[r²SCAN] missing O atom with H added, near the boundary of amorphous Al2O3 on amorphous InGaZn4O7, 0.1 angstroms inside the Al2O3 (amorphous) from interface 1 (remark: one site in one model; a nearby site is lower; a lower state of another sort isn't counted; a lower structure may be missing; the passivant doesn't stay bonded at the defect; includes a wider rearrangement of the stack; not checked against measurements): H binding energy relative to interstitial H 4.5 Å into a-Al2O3, positive if bound, E_F at the VBM of a-InGaZn4O7 = -0.97 eV, E_bind (> 0 if bound) relative to interstitial H 4.5 Å into amorphous Al2O3, E_F at mid-gap (a-InGaZn4O7) = -0.97 eV